Computed values

Q: What does r²SCAN+U and HSE06 give for cerous phosphate in P21/c, monoclinic?
A: The position of the strongest infrared absorption band is 1016 cm⁻¹, the intensity of the strongest infrared line is 921 km/mol, the IR intensity summed over all modes is 4842 km/mol and the maximum polar-mode LO frequency ω_LO is 1169 cm⁻¹.

Q: What does r²SCAN+U and HSE06 give for MnTiSnO6 in P42nm, tetragonal?
A: The position of the strongest infrared absorption band is 271 cm⁻¹, the intensity of the strongest infrared line is 3005 km/mol, the IR intensity summed over all modes is 13615 km/mol and the maximum polar-mode LO frequency ω_LO is 792 cm⁻¹.

Q: What does r²SCAN+rVV10 and r²SCAN give for AgMg2InSe4 in I-42m, tetragonal?
A: The position of the strongest infrared absorption band is 282 cm⁻¹, the intensity of the strongest infrared line is 432 km/mol, the IR intensity summed over all modes is 1692 km/mol and the maximum polar-mode LO frequency ω_LO is 317 cm⁻¹.

Q: What does r²SCAN give for Tl2Zn(H2P2O7)2·2H2O in P-1, triclinic?
A: The position of the strongest infrared absorption band is 2617 cm⁻¹, the intensity of the strongest infrared line is 8638 km/mol, the IR intensity summed over all modes is 37256 km/mol and the maximum polar-mode LO frequency ω_LO is 3451 cm⁻¹.

Task: estimate the r²SCAN result for Mg2SiO4 in Fd-3m.
Answer: position of the strongest infrared absorption band 410 cm⁻¹, intensity of the strongest infrared line 2382 km/mol, IR intensity summed over all modes 4799 km/mol and maximum polar-mode LO frequency ω_LO 976 cm⁻¹

Task: estimate the r²SCAN+U and HSE06 result for Sr2FeO3F in P4/nmm.
Answer: position of the strongest infrared absorption band 326 cm⁻¹, intensity of the strongest infrared line 1669 km/mol, IR intensity summed over all modes 4483 km/mol and maximum polar-mode LO frequency ω_LO 677 cm⁻¹

Task: estimate the r²SCAN result for caustic potash in P21/c, monoclinic.
Answer: position of the strongest infrared absorption band 3528 cm⁻¹, intensity of the strongest infrared line 260 km/mol, IR intensity summed over all modes 1028 km/mol and maximum polar-mode LO frequency ω_LO 3596 cm⁻¹

Q: What does r²SCAN+U and HSE06 give for CsNiF3 in R-3m?
A: The position of the strongest infrared absorption band is 387 cm⁻¹, the intensity of the strongest infrared line is 267 km/mol, the IR intensity summed over all modes is 915 km/mol and the maximum polar-mode LO frequency ω_LO is 460 cm⁻¹.

Task: estimate the r²SCAN and HSE06 result for Sm2Tc2O7 in Fd-3m.
Answer: position of the strongest infrared absorption band 383 cm⁻¹, intensity of the strongest infrared line 7130 km/mol, IR intensity summed over all modes 13235 km/mol and maximum polar-mode LO frequency ω_LO 702 cm⁻¹

Q: What does r²SCAN+rVV10 and r²SCAN give for gallium(III) antimonide in P42/mnm, tetragonal?
A: The position of the strongest infrared absorption band is 223 cm⁻¹, the intensity of the strongest infrared line is 136 km/mol, the IR intensity summed over all modes is 188 km/mol and the maximum polar-mode LO frequency ω_LO is 243 cm⁻¹.
In experiments on GaSb (phase not stated), the zone-centre LO phonon is 30 meV, or 242 cm⁻¹ (2 K, approximate, from phonon replicas, photoluminescence).

Q: What does r²SCAN give for PbIn2S4 in Pnma, orthorhombic?
A: The position of the strongest infrared absorption band is 127 cm⁻¹, the intensity of the strongest infrared line is 650 km/mol, the IR intensity summed over all modes is 4514 km/mol and the maximum polar-mode LO frequency ω_LO is 322 cm⁻¹.

Q: What does r²SCAN give for AgBiMo4O14 in I4, tetragonal?
A: The position of the strongest infrared absorption band is 787 cm⁻¹, the intensity of the strongest infrared line is 6788 km/mol, the IR intensity summed over all modes is 19367 km/mol and the maximum polar-mode LO frequency ω_LO is 988 cm⁻¹.

Task: estimate the r²SCAN+U and HSE06 result for AuVS2 in P63/mmc, hexagonal.
Answer: position of the strongest infrared absorption band 347 cm⁻¹, intensity of the strongest infrared line 154 km/mol, IR intensity summed over all modes 342 km/mol and maximum polar-mode LO frequency ω_LO 457 cm⁻¹

Q: What does r²SCAN give for Cu2Al2TeS3 in C2?
A: The position of the strongest infrared absorption band is 426 cm⁻¹, the intensity of the strongest infrared line is 772 km/mol, the IR intensity summed over all modes is 2641 km/mol and the maximum polar-mode LO frequency ω_LO is 469 cm⁻¹.

Q: What does PBEsol+U give for AgRhF6 in P21/c, monoclinic?
A: The position of the strongest infrared absorption band is 607 cm⁻¹, the intensity of the strongest infrared line is 481 km/mol, the IR intensity summed over all modes is 2037 km/mol and the maximum polar-mode LO frequency ω_LO is 659 cm⁻¹.

Q: What does r²SCAN give for caesium sulfamate in P21/c, monoclinic?
A: The position of the strongest infrared absorption band is 1243 cm⁻¹, the intensity of the strongest infrared line is 461 km/mol, the IR intensity summed over all modes is 3747 km/mol and the maximum polar-mode LO frequency ω_LO is 3443 cm⁻¹.

Q: What does r²SCAN+rVV10 and r²SCAN give for BaAg2SiTe2Se2 in C2, monoclinic?
A: The position of the strongest infrared absorption band is 415 cm⁻¹, the intensity of the strongest infrared line is 321 km/mol, the IR intensity summed over all modes is 1429 km/mol and the maximum polar-mode LO frequency ω_LO is 426 cm⁻¹.

Task: estimate the r²SCAN result for bismuth sesquioxide in Pbcn, orthorhombic.
Answer: position of the strongest infrared absorption band 245 cm⁻¹, intensity of the strongest infrared line 1140 km/mol, IR intensity summed over all modes 4910 km/mol and maximum polar-mode LO frequency ω_LO 595 cm⁻¹

Q: What does r²SCAN+U and HSE06 give for NiGe(BO3)2 in R-3, rhombohedral?
A: The position of the strongest infrared absorption band is 1252 cm⁻¹, the intensity of the strongest infrared line is 5158 km/mol, the IR intensity summed over all modes is 8375 km/mol and the maximum polar-mode LO frequency ω_LO is 1425 cm⁻¹.

Task: estimate the r²SCAN result for anatase titanium(IV) oxide in I41/amd, tetragonal.
Answer: position of the strongest infrared absorption band 238 cm⁻¹, intensity of the strongest infrared line 3264 km/mol, IR intensity summed over all modes 6887 km/mol and maximum polar-mode LO frequency ω_LO 860 cm⁻¹

Task: estimate the r²SCAN result for Rb2ScSi4O10F in I4/m, tetragonal.
Answer: position of the strongest infrared absorption band 1034 cm⁻¹, intensity of the strongest infrared line 5388 km/mol, IR intensity summed over all modes 13709 km/mol and maximum polar-mode LO frequency ω_LO 1181 cm⁻¹

Q: What does r²SCAN+rVV10 and r²SCAN give for Ag2AlSbTe4 in I-4?
A: The position of the strongest infrared absorption band is 292 cm⁻¹, the intensity of the strongest infrared line is 500 km/mol, the IR intensity summed over all modes is 1527 km/mol and the maximum polar-mode LO frequency ω_LO is 300 cm⁻¹.

Task: estimate the r²SCAN+rVV10 and r²SCAN result for niobium oxydibromide in C2, monoclinic.
Answer: position of the strongest infrared absorption band 508 cm⁻¹, intensity of the strongest infrared line 4149 km/mol, IR intensity summed over all modes 4733 km/mol and maximum polar-mode LO frequency ω_LO 837 cm⁻¹

Task: estimate the r²SCAN result for cadmium selenate in Pmn21, orthorhombic.
Answer: position of the strongest infrared absorption band 798 cm⁻¹, intensity of the strongest infrared line 651 km/mol, IR intensity summed over all modes 2636 km/mol and maximum polar-mode LO frequency ω_LO 949 cm⁻¹